Calculated properties

RPBE run on 3R-NbS2 [R3m], sheet, 5 layers finished: work function = 6.01 eV
r2SCAN+SOC run on hexagonal MoP(11-20) surface, film 4.9 angstroms in thickness finished: work function = 4.84 eV
DFT (PBE) run on Sn2Ni3Sb2(001) surface [C2/m], film 10.4 angstroms in thickness finished: work function = 4.39 eV
DFT (PBEsol) run on fcc Ba(111) surface, film 3.6 angstroms in thickness finished: work function = 2.27 eV; vs lab value: Ba (Im-3m): work function = 2.5 eV (value at 0 K)